Calculated properties

Sc3Hf4Zr [#25]
functional: DFT-r2SCAN
average volume of scandium atoms by Bader partitioning: 14.4 Å³
average volume of hafnium atoms by Bader partitioning: 28.2 Å³
average volume of zirconium atoms by Bader partitioning: 26.5 Å³

Ba2ZrO3 [#71]
functional: DFT-r2SCAN
average volume of barium atoms by Bader partitioning: 25.2 Å³
average volume of zirconium atoms by Bader partitioning: 18.8 Å³
average volume of oxygen atoms by Bader partitioning: 15.3 Å³

Y4SiCSb [#63]
functional: DFT-r2SCAN
average volume of yttrium atoms by Bader partitioning: 16.9 Å³
average volume of silicon atoms by Bader partitioning: 42.3 Å³
average volume of carbon atoms by Bader partitioning: 17.6 Å³
average volume of antimony atoms by Bader partitioning: 44.9 Å³

Li3Pr2(BO3)3 [#14]
functional: DFT-r2SCAN
average volume of lithium atoms by Bader partitioning: 3.1 Å³
average volume of praseodymium atoms by Bader partitioning: 16.4 Å³
average volume of boron atoms by Bader partitioning: 1.5 Å³
average volume of oxygen atoms by Bader partitioning: 14.6 Å³

Ag8AuZn2 [#12]
functional: DFT-r2SCAN
average volume of silver atoms by Bader partitioning: 17.1 Å³
average volume of gold atoms by Bader partitioning: 20.3 Å³
average volume of zinc atoms by Bader partitioning: 13.4 Å³

Sc6Rh5In [#71]
functional: DFT-r2SCAN
average volume of scandium atoms by Bader partitioning: 10.5 Å³
average volume of rhodium atoms by Bader partitioning: 24.5 Å³
average volume of indium atoms by Bader partitioning: 24.0 Å³

Sc3ON2 [Immm]
functional: DFT-r2SCAN
average volume of scandium atoms by Bader partitioning: 8.9 Å³
average volume of oxygen atoms by Bader partitioning: 12.6 Å³
average volume of nitrogen atoms by Bader partitioning: 14.0 Å³

Ba2YAg5S6 [#12]
functional: DFT-r2SCAN
average volume of silver atoms by Bader partitioning: 20.0 Å³
average volume of barium atoms by Bader partitioning: 26.0 Å³
average volume of yttrium atoms by Bader partitioning: 14.8 Å³
average volume of sulfur atoms by Bader partitioning: 26.5 Å³

CaGa2GeO6 [#15]
functional: DFT-r2SCAN
average volume of calcium atoms by Bader partitioning: 12.6 Å³
average volume of gallium atoms by Bader partitioning: 8.1 Å³
average volume of germanium atoms by Bader partitioning: 8.4 Å³
average volume of oxygen atoms by Bader partitioning: 15.4 Å³

Rh3Cu5 [#65]
functional: DFT-r2SCAN
average volume of rhodium atoms by Bader partitioning: 15.1 Å³
average volume of copper atoms by Bader partitioning: 11.0 Å³

Sc2BiTe [#57]
functional: r²SCAN+rVV10
average volume of scandium atoms by Bader partitioning: 12.7 Å³
average volume of bismuth atoms by Bader partitioning: 40.9 Å³
average volume of tellurium atoms by Bader partitioning: 39.3 Å³

TiP2Se6 [#43]
functional: r²SCAN+rVV10
average volume of titanium atoms by Bader partitioning: 9.8 Å³
average volume of phosphorus atoms by Bader partitioning: 14.5 Å³
average volume of selenium atoms by Bader partitioning: 35.2 Å³